When the gas-phase dissociative electron attachment e⁻ + WCl5(NEt2) → WCl4(NEt2)⁻ + Cl is calculated with B2GP-PLYP-D3(BJ)//ωB97X-D3(BJ) (remark: not checked against measurements), the thermochemical threshold E_th(0 K) is -0.27 eV.
We ran CCSD(T)//ωB97X-D3(BJ) on the gas-phase dissociative ionization e⁻ + Ta(OEt)2 → Ta(OEt) + OEt⁺ (rearranged) + 2 e⁻ (remark: not checked against measurements; a ground state's spin is unsure; spin-contaminated) and found that its thermochemical threshold E_th(0 K) is 11.77 eV.